Ga2SeS in P-3m1, sheet, 3 layers by PBE+D3(BJ) -> cleaving energy 0.30 J/m^2
β-gallium(II) sulfide, nanosheet, 2 layers by LDA -> cleaving energy 0.14 J/m^2